DFT results

RbTl2CO3F (P2_1/m, monoclinic) / HSE06 / average distance between Tl and its 8 nearest neighbours: 2.996 Å / average distance between Rb and its 8 nearest neighbours: 3.062 Å
Tl2PbI4 (C2/m) / HSE06 / average distance between Tl and its 8 nearest neighbours: 3.679 Å
HgTl2SnBr4 (C2/m) / PBEsol / average distance between Tl and its 8 nearest neighbours: 3.317 Å